Simulation summary

Calculations on Ga$_{2}$STe$_{2}$(100) (space group Imm2) (8.2 Å thick film) with LDA yield an electron affinity of 4.10 eV.

With r²SCAN, we obtain for Ga$_{3}$NiSr (space group I4mm) a density of states within about 0.4 eV of the Fermi level of 0.472 states/eV per atom.

With r2SCAN+SOC, we obtain for Ca-site Ti (Ti$_\text{Ca}$) in PtZnCaGe$_{2}$ (space group I$\bar{4}$m2) (sublattice concentration 1/5) a density of states within about 0.4 eV of the Fermi level of 0.295 states/eV per atom.

With HSEsol, we obtain for hexagonal tungsten monocarbide a density of states within about 0.4 eV of the Fermi level of 0.101 states/eV per atom.

With HSE06@PBE, we obtain for the (010) surface of SiGe (space group Cm) (5.9 Å film, hydrogen-capped) a calculated band gap of 2.12 eV. In experiments on Si0.5Ge0.5 (alloy, amorphous), the optical gap is 1.45 eV (film, hydrogenated a-Si,Ge:H, about 50 at.% Ge, glow discharge, Tauc plot).

Calculations on dinickel boride (space group I4/mmm) with rSCAN yield a density of states within about 0.4 eV of the Fermi level of 0.396 states/eV per atom.

Calculations on Tl3BS3 (space group P21/m) with r2SCAN+rVV10 yield a lattice constant a of 5.386 Å, a lattice constant b of 9.749 Å and a lattice constant c of 6.653 Å.

With PBEsol, we obtain for VCdO$_{3}$(100) (space group Pnma) (21.4 Å thick film) a surface energy of 0.62 J/m2.

With r2SCAN+D3(BJ), we obtain for a sheet of HfNbSn2S8 (space group Pm) (2 layers) a density of states within about 0.2 eV of the Fermi level of 0.352 states/eV per atom.

Calculations on Mn4Ga4Al3In (space group Imm2) with r²SCAN yield a magnetic moment of 0.72 μB/atom.

Calculations on BeMgSe$_{2}$ (space group I$\bar{4}$2d) with HSE06 yield a calculated smallest direct gap of 3.653 eV.

Calculations on a neutral Sb interstitial in In3Al3As4Sb2 (space group Cm) (36-atom cell, from the pure elements) with HSE06 (remark: doubtful: it includes the strain energy of another functional's geometry) yield a formation energy of 3.53 eV.

With r²SCAN, we obtain for SnPd$_{5}$Y (space group P4/mmm) a lattice constant a of 4.099 Å and a lattice constant c of 7.490 Å.

Calculations on a neutral vacant Sb site (Vac$_\text{Sb}$) (site 5 of 5) in Ga$_{4}$In$_{4}$As$_{3}$Sb$_{5}$ (space group Pmm2) (periodic cell with 32 atoms) with r²SCAN yield a calculated gap between filled and empty levels of 0.000 eV.

Calculations on SnInCu$_{6}$ (space group P$\bar{6}$m2) with r2SCAN+SOC yield a density of states within about 0.4 eV of the Fermi level of 0.276 states/eV per atom.

Calculations on a neutral Sb vacancy in LiMnSb (space group P4/nmm) (24-atom cell) with HLE16 (remark: doubtful: the moment doesn't fit the electron count, so bands are partly filled on this k-mesh) yield a net spin moment of the cell of 0.554 μB and a largest spin moment on one atom of 4.474 μB.

Calculations on an ultrathin sheet of ordered ReSe0.5Te1.5 (space group P-1, No. 2) (1 layer) with r2SCAN+D3(BJ) yield a formation energy of -0.12 eV/atom.

Calculations on a neutral vacant Te site (Vac$_\text{Te}$) in Mo$_{2}$SSe$_{2}$Te (space group Pmn2$_{1}$) (periodic cell with 24 atoms) with DD-RSH-CAM yield a calculated widest gap near the Fermi level of 0.646 eV and a calculated gap between filled and empty levels of 0.646 eV.

With HSE06, we obtain for a (010) film of manganese(II) orthogermanate (~14 Å thick, outermost Mn replaced by Co) a magnetic moment of 1.24 μB/atom.

Calculations on ZnCu$_{2}$RuSc$_{4}$ (space group R$\bar{3}$m) with r²SCAN yield a lattice constant a of 4.595 Å and a lattice constant c of 22.53 Å.

Calculations on SiGeS4 (space group P21) with r²SCAN yield a calculated band gap of 2.86 eV.

With vdW-DF2, we obtain for Mo$_{2}$VO$_{8}$ (space group P$\bar{3}$m1) a density of states within about 0.4 eV of the Fermi level of 0.277 states/eV per atom, a spin polarisation near the Fermi level of 84.14 % and a largest spin moment on one atom of 0.848 μB.

Calculations on Ni$_{6}$Rh$_{5}$Co$_{3}$Pt$_{2}$ (space group Fmm2) with r²SCAN yield a mean distance from Rh to its 12 nearest neighbours of 2.611 Å.

With r²SCAN, we obtain for the (110) surface of YAg2Al (space group Fm-3m) (9.5 Å film) a work function of 3.59 eV.

With r2SCAN+rVV10, we obtain for a neutral S vacancy (site 5 of 5) in W3MoS5Te3 (space group Pm) (24-atom cell, from the pure elements) a formation energy of 3.96 eV.

With rev-vdW-DF2, we obtain for Tl$_{4}$Ca$_{4}$S$_{4}$Br$_{3}$Cl (space group R3m) a hole mass (harmonic mean over directions) of 0.569 m_e and an energy of mixing from CaTlSCl and CaTlSBr in the R3m structure of 0.503 meV/atom.

With HISS, we obtain for TlLi$_{2}$Cl$_{3}$(010) (space group Immm) (10.2 Å thick film) a calculated band gap of 5.34 eV.

Calculations on a neutral Mg interstitial (Mg$_\text{i}$) in Cd$_{3}$Mg$_{3}$S$_{4}$Te$_{2}$ (space group Cm) (periodic cell with 36 atoms) with BLYP yield a net spin moment of the cell of 0.000 μB and a largest spin moment on one atom of 0.000 μB.

With HISS+SOC, we obtain for SnRhTe(100) (space group P2$_{1}$/c) (11.8 Å thick film) a calculated smallest direct gap of 0.681 eV.

Calculations on a neutral vacant Si site (Vac$_\text{Si}$) in HgTl$_{2}$SiSe$_{4}$ (space group I$\bar{4}$2m) (32-site supercell, all Δμ = 0 relative to the elemental phases) with r2SCAN+SOC (remark: doubtful: it includes the strain energy of another functional's geometry) yield a formation energy of 3.45 eV.

Calculations on a (11-20) film of HgCd$_{2}$MgTe$_{4}$ (~9 Å thick, outermost Te replaced by Se) with r²SCAN yield an ionization potential of 5.70 eV.

Calculations on InNb$_{4}$B$_{2}$P(11$\bar{2}$0) (space group P$\bar{6}$m2) (8.2 Å thick film) with r²SCAN yield a calculated band gap of 0.00 eV.